DFT-r2SCAN predicts that LiV2Mn6Ru16Al6Si (space group Fm-3m, cubic) has a formation enthalpy of -0.48 eV/atom. DFT-r2SCAN predicts that ZnAl2SiO6 (space group P2/c, monoclinic) has a formation enthalpy of -2.87 eV/atom. DFT-r2SCAN predicts that LaHg2 (space group P6/mmm, hexagonal) has a formation enthalpy of -0.58 eV/atom. DFT-HSE06 gives Ge2SiO6 (space group P42/mnm, tetragonal) a formation enthalpy of -2.03 eV/atom. DFT-r2SCAN gives CaSn2Se4F2 (space group Aea2, orthorhombic) a formation enthalpy of -1.40 eV/atom. DFT-r2SCAN predicts that TiO (space group P-62m) has a formation enthalpy of -2.80 eV/atom. Experimentally, TiO (Fm-3m) has a formation enthalpy of -518.4 kJ/mol (298 K, nonstoichiometric compound). DFT-r2SCAN predicts that La2Be2GeSi (space group P63mc, hexagonal) has a formation enthalpy of -0.66 eV/atom. r2SCAN+rVV10 gives CuAl2SiTe6 (space group P3) a formation enthalpy of -0.21 eV/atom.